Computed values

When In4AsN3 [Pm-3m] is calculated with LDA (remark: doubtful: it includes the strain energy of another functional's geometry), the excess enthalpy over a mechanical mixture of Fm$\bar{3}$m InN and Fm$\bar{3}$m InAs is 407.1 meV per atom.